Simulation summary

| Crystal | Space group | Method | ΔHf [eV/atom] |
|---|---|---|---|
| Zr2Zn3Ga | R-3m | DFT (r2SCAN) | -0.46 |
| Ti3WMo2B4 | Amm2 | DFT (r2SCAN) | -0.69 |